3C-SiC (space group F-43m, #216), Be incorporated on the C sublattice, charge-neutral, N↑ − N↓ = 2 / r2SCAN + T-matrix and Boltzmann transport (remark: this method missed its lab check; leaves out scattering by the defect's spin or reorientation; may not be converged in the phonon mesh) / phonon thermal conductivity at 300 K and a defect density of 1 × 10¹⁷ cm⁻³ 502 W/mK / lattice component of the thermal conductivity at 300 K with 1 × 10¹⁸ defects per cm³ 476 W/mK / phononic thermal conductivity at 300 K with 1 × 10¹⁹ defects per cubic centimetre 358 W/mK / lattice thermal conductivity (LTC) with 1 × 10^20 defects/cm^3 at T = 300 K 175 W/mK